Computed values

According to HISS, a (100)-oriented ordered ZnS₀.₈Te₀.₂ surface (I4̄) (8.7 Å thick film) (remark: doubtful: it includes the strain energy of another functional's geometry) has a surface energy γ of 0.9 J/m^2.
According to MACE-MPA-0 (machine-learned potential), a (112̄0)-oriented MgCd₂Sn₂Se₅ surface (R3m) (4.1 Å thick film) has a surface energy γ of 0.1 J/m^2.